ZnEt2 adsorbed on TiN(111), with a full layer of O in the places of the next N, and H on one O in three, coverage 0.62 per nm², intact by r²SCAN+rVV10 (remark: an idealized termination) → E_def(surface) 0.08 eV, distortion energy of the adsorbate, E_dist,ads 0.36 eV, interaction energy of the deformed adsorbate and surface -1.22 eV, nonlocal dispersion component of E_ads -0.41 eV
Mo(110), with half a layer of O in threefold hollows (2×1), C atom (bonded to 3 H and C) of intact adsorbed butanal, coverage 0.89 per nm² by r²SCAN ΔSCF on r²SCAN+rVV10 geometries (remark: not checked against measurements; the hole is probably overscreened in this small cell) → core-level C 1s binding-energy shift (relative to C bonded to 3 H and C in gaseous butanal, after adding the adsorbate-free surface's work function) -1.09 eV, final-state (screening) part of the C 1s shift (relative to C bonded to 3 H and C in gaseous butanal, after adding the adsorbate-free surface's work function) -1.37 eV
the gas-phase ion-pair formation e⁻ + tBuNHNH2 → (CH3)2CNHNH2⁺ + CH3⁻ + e⁻, parent molecule: tert-butylhydrazine by ωB97M-V//ωB97X-D3(BJ) (remark: not checked against measurements) → 0 K thermochemical limit for the reaction 8.44 eV
a-InGaZnO4 (cooling rate 270 K/ps), Ga atom (bonded to 4 O; 3.84 Å from the defect) at interstitial H (charge -1; as a hydroxyl; nearest metals Zn at 2.5 Å, In at 2.7 Å, Ga at 2.9 Å, In at 3.0 Å and In at 3.0 Å) by LAK on r²SCAN geometries (remark: such values missed their lab check; a learned potential made the glass; it may ionize in a larger cell; metals trap two of the electrons, and in HSE06 such forms are almost never as stable as charge +1) → C_Q (e²qQ/h) of ⁷¹Ga 14.8 MHz